Calculated properties

Formula	Theory	Remark	ΔE_sub (Pd from Pd(s), Al to Al(s)) [eV]
Al/Co-terminated CoAl(110) with one Al atom 4.1 Å below the surface replaced by Pd	BEEF-vdW on rescaled rev-vdW-DF2 geometries	the same calculation in rev-vdW-DF2 missed its lab check on pure metals	2.19